Simulation summary

Calculations on CHCCHC on O-precovered Ru(0001) (3.9 O/nm²) (1.02 nm² of surface per periodic cell) with r2SCAN+rVV10//rev-vdW-DF2 (remark: the same calculation in rev-vdW-DF2 missed its lab check on clean surfaces) yield an energy of formation from CH₄(g) and H₂(g) of 5.02 eV and an adsorption energy relative to that on the clean surface (positive = destabilized) of 0.93 eV.

Calculations on CH₂OH* on CH₂CHCH₂-precovered Rh(111), 3.0 CH₂CHCH₂ nm⁻² (1.01 nm² of surface per periodic cell) with rev-vdW-DF2 (remark: this method missed its lab check on clean surfaces) yield a formation energy referenced to gas-phase CH₄, H₂O and H₂ of 1.12 eV and an adsorption energy relative to that on the clean surface (positive = destabilized) of 0.22 eV.